Calculations on Zr replacing Nb (site 3 of 3) in Nb3WV2C6 (niobium tungsten vanadium carbide) (Pm, #6) (1 out of 6) with GGA-PBEsol yield a density of states within about 0.4 eV of the Fermi level of 0.425 states/eV per atom.
Calculations on a neutral Zr vacancy (13-fold site) in MgZr3Pt2PdIn2 (Cm, #8) (27-site supercell) with r²SCAN+SOC yield a density of states within about 0.4 eV of the Fermi level of 0.548 states/eV per atom.
Calculations on MgCdSSe (P4/mmm, #123) with GGA-PBEsol yield a density of states within about 0.4 eV of the Fermi level of 0.147 states/eV per atom.
With r²SCAN, we obtain for Zr replacing La in LaYPt2 intermetallic (Amm2, #38) (1 out of 6) a density of states within about 0.4 eV of the Fermi level of 0.662 states/eV per atom.
With DFT-LDA, we obtain for a neutral Zr vacancy (16-fold site) in Zr4SiC2 (P2_1/m, #11) (28-site supercell) a density of states within about 0.4 eV of the Fermi level of 0.515 states/eV per atom.
With r²SCAN, we obtain for a neutral Au-on-Pd antisite in Pd3AuP8 (R-3) (24-atom cell) a density of states within about 0.4 eV of the Fermi level of 0.390 states/eV per atom.
With DFT-LDA, we obtain for V3B2 (vanadium boride) (P4/mbm, #127) a density of states within about 0.4 eV of the Fermi level of 0.402 states/eV per atom.
With r²SCAN, we obtain for a neutral C interstitial in Nb4Rh (R-3m) (35-atom cell) a density of states within about 0.4 eV of the Fermi level of 0.834 states/eV per atom.
With optB88-vdW, we obtain for a neutral Ca vacancy in CaLaZn intermetallic (I4mm, #107) (27-site supercell) a density of states within about 0.4 eV of the Fermi level of 1.079 states/eV per atom.
With r²SCAN-L, we obtain for a neutral Mg vacancy in MgSc2Ru4Al (P4/mmm) (32-atom cell) a density of states within about 0.4 eV of the Fermi level of 1.049 states/eV per atom.
Calculations on Ba3CaCo2Na2N2 (Fmmm, #69) with GGA-PBEsol yield a density of states within about 0.4 eV of the Fermi level of 0.566 states/eV per atom, a shear modulus (Hill average) of 25.71 GPa, a Young's modulus (Hill average) of 65.45 GPa, a highest zone-centre vibration of the computed cell of 766.6 cm⁻¹, a Poisson's ratio (Hill average) of 0.273 and a longitudinal speed of sound in a polycrystal of 4.198 km/s.
With r²SCAN, we obtain for Cd replacing Sb (site 2 of 2) in CaRhSb2 (calcium rhodium antimonide) (R3m, #160) (1 out of 16) a density of states within about 0.4 eV of the Fermi level of 0.411 states/eV per atom.